Calculated properties

Within a dielectric-dependent hybrid+SOC, the CaSnO3/NaSbO3 heterojunction, pseudomorphic on NdGaO3(001) (remark: this method failed a lab check: barrier for electrons) is found to have a conduction band offset ΔEc (positive if lower in CaSnO3) of -1.93 eV. the Ga0.6875In0.3125Sb/In0.25Al0.75As0.5Sb0.5 heterojunction, pseudomorphic on In0.125Al0.875Sb(001) was studied in HSE06+SOC, where its conduction band offset ΔEc (positive if lower in Ga0.6875In0.3125Sb) equals 0.391 eV, its valence band offset ΔEv (positive if lower in In0.25Al0.75As0.5Sb0.5) equals 0.508 eV, its calculated Eg(In0.3125Ga0.6875Sb) equals 0.299 eV and its calculated Eg(In0.25Al0.75As0.5Sb0.5) equals 1.20 eV.